According to PBE+D3, a sheet of BiSbTe3 in C2/m (2 layers) has an ionization energy of 4.8 eV.

According to PBE0@PBE, a 2D sheet of trigonal Tl3As5O9 in #157 (1 monolayer) (remark: doubtful) has an ionization energy of 8.5 eV.